Calculated properties

According to HSE12s, a (101̄0)-oriented surface of Ti₂NiAl₃ (P6₃/mmc, #194) (8.8 Å film) has a calculated band gap of 0.00 eV.